Computed values

compound & case & functional & remark & harmonic wavenumber of the band's lowest mode [cm-1] & harmonic wavenumber of the band's highest mode [cm-1] & harmonic wavenumber (as seen by a field normal to the surface) [cm-1] & harmonic wavenumber (as seen by a field parallel to the surface) [cm-1] \\
\hline
amorphous InGaZnO4 with 6.9 OH per nm² & band of the antisymmetric C-H stretch of CH3 bonded to Sn (6 modes per cell) at the reacting site before the step O-SnMe3* + H2O → O-SnMe2(OH)* + CH4 (earlier: SnMe4 binds at O-H and loses Me as CH4), 1.2 nm² cell & r2SCAN+rVV10 & such values missed their lab check in r2SCAN+rVV10; one small patch, and a learned potential made the glass & 3111 & 3150 & 3121 & 3135 \\